Calculated properties

rev-vdW-DF2 predicts that CCHCHCHCHCC adsorbed on the Mo (110) facet has a shortest C–Mo bond length between adsorbate and surface of 2.02 Å and a maximum C-C bond length within the adsorbate of 1.46 Å.